Simulation summary

formula & symmetry & system & lab value & method & remark & result \\
\hline
Ge (germanium) & - & - & Poisson's ratio 0.27 (298 K), Vickers hardness 780 kgf/mm² (diamond), longitudinal speed of sound 5.41 km/s, transverse speed of sound 3.207 km/s (cubic, 0 K), Debye temperature 366 K (calorimetric, low-temperature limit) & r²SCAN & - & VRH Poisson's ratio 0.188; empirically predicted hardness H$_V$ 8.564 GPa; aggregate compressional wave velocity V$_P$ 5.290 km s⁻¹; v$_t$ (polycrystal) 3.278 km s⁻¹; Debye characteristic temperature from elastic data 379.2 K \\
skutterudite iridium triantimonide & - & - & longitudinal speed of sound 4675 m/s (skutterudite, 298 K, ultrasonic), transverse speed of sound 2717 m/s (skutterudite, 298 K, ultrasonic), Debye temperature 303 K (skutterudite) & r²SCAN & - & VRH Poisson's ratio 0.237; aggregate compressional wave velocity V$_P$ 4.683 km s⁻¹; v$_t$ (polycrystal) 2.747 km s⁻¹; Debye characteristic temperature from elastic data 308.6 K \\
TiSiO$_4$ (titanium orthosilicate) & F$\bar{4}$3m & keeping the SnSiO$_4$ lattice & - & LDA & - & VRH Poisson's ratio 0.346; aggregate compressional wave velocity V$_P$ 8.556 km s⁻¹; v$_t$ (polycrystal) 4.154 km s⁻¹; Debye characteristic temperature from elastic data 499.6 K \\
ordered Ba$_{0.5}$Ca$_{0.5}$NbO$_3$ & Fm$\bar{3}$m & keeping the BaSrNb$_2$O$_6$ lattice & - & vdW-DF-cx & - & VRH Poisson's ratio 0.287; aggregate compressional wave velocity V$_P$ 7.191 km s⁻¹; v$_t$ (polycrystal) 3.929 km s⁻¹; Debye characteristic temperature from elastic data 548.9 K \\
KAl$_2$Ga & F$\bar{4}$3m & - & - & GGA-PBEsol & doubtful & VRH Poisson's ratio 0.440; v$_t$ (polycrystal) 1.239 km s⁻¹; Debye characteristic temperature from elastic data 151.3 K \\
Sb (antimony) & Pm$\bar{3}$m & - & Sb (rhombohedral, R-3m): Poisson's ratio 0.33 (polycrystal, derived from measured elastic moduli) & GGA-PBEsol & - & VRH Poisson's ratio 0.335 \\
cubic cesium lead bromide & Pm$\bar{3}$m & - & - & r²SCAN & - & VRH Poisson's ratio 0.310; aggregate compressional wave velocity V$_P$ 2.704 km s⁻¹; v$_t$ (polycrystal) 1.418 km s⁻¹; Debye characteristic temperature from elastic data 135.8 K \\
SiGe7 & P-43m & - & - & r2SCAN+rVV10 & - & VRH Poisson's ratio 0.208; empirically predicted hardness H$_V$ 8.672 GPa; aggregate compressional wave velocity V$_P$ 5.594 km s⁻¹; v$_t$ (polycrystal) 3.396 km s⁻¹; Debye characteristic temperature from elastic data 396.5 K \\
half-Heusler ScPdSb & - & - & - & GGA-PBE & - & VRH Poisson's ratio 0.300; aggregate compressional wave velocity V$_P$ 4.792 km s⁻¹; v$_t$ (polycrystal) 2.560 km s⁻¹; Debye characteristic temperature from elastic data 305.5 K \\
antifluorite magnesium germanide & Fm$\bar{3}$m & - & Debye temperature 363 K & vdW-DF-cx & - & VRH Poisson's ratio 0.174; aggregate compressional wave velocity V$_P$ 6.037 km s⁻¹; v$_t$ (polycrystal) 3.793 km s⁻¹; Debye characteristic temperature from elastic data 442.8 K \\
antifluorite magnesium silicide & - & - & Poisson's ratio 0.18, Debye temperature 450 K & r²SCAN & - & VRH Poisson's ratio 0.161; aggregate compressional wave velocity V$_P$ 7.962 km s⁻¹; v$_t$ (polycrystal) 5.063 km s⁻¹; Debye characteristic temperature from elastic data 598.6 K \\
Li$_3$As (lithium arsenide) & Pm$\bar{3}$m & - & - & GGA-PBEsol & doubtful & VRH Poisson's ratio 0.280; aggregate compressional wave velocity V$_P$ 4.798 km s⁻¹ \\